Calculated properties

normal Si-N bond near the interface of a nitrided SiO2 layer on the polar faces of 4H-SiC, 1.6 Å into the amorphous SiO2 from interface 1, the Si face, (0001), of 4H-SiC against nitrided SiO2, total charge 0, reaction: Si-N + H2O → Si-OH + H-N by HISS + transition-state theory with a kT/h prefactor (remark: one path at one site in one model; may include a change elsewhere in the stack; not checked against measurements) => base-10 logarithm of the zero-point-corrected forward rate in s⁻¹ at 125 °C -2.9, base-10 logarithm of the zero-point-corrected forward rate in s⁻¹ at 400 °C 3.8, log10 of the ZPE-corrected reverse rate constant in s⁻¹ at 125 °C 0.6, log10 of the ZPE-corrected reverse rate constant in s⁻¹ at 400 °C 5.8
a Si dangling bond (backed by two Si and one O) near the interface of SiO2 on Si(001) (model 3), 0.7 Å into the Si from interface 2, total charge 0, reaction: Si-H + H′2 → Si-H′ + HH′ by r²SCAN + transition-state theory with a kT/h prefactor (remark: one path at one site in one model; the same calculation in HSE06 missed its lab check) => base-10 logarithm of the zero-point-corrected forward rate in s⁻¹ at 125 °C -4.7, base-10 logarithm of the zero-point-corrected forward rate in s⁻¹ at 400 °C 2.7